Simulation summary

Q: What does r2SCAN+rVV10 give for the band of the N-H stretch of hydrogen-bonded NH bonded to two Si (2 modes per cell) on amorphous Si3N4 with 4.3 F and 4.3 NH per nm² (1.2 nm² cell) (remark: such values missed their lab check in r2SCAN+rVV10; one small patch, and a learned potential made the glass; rough for a hydrogen-bonded group)?
A: The anharmonic frequency (Morse estimate) is 3363 1/cm.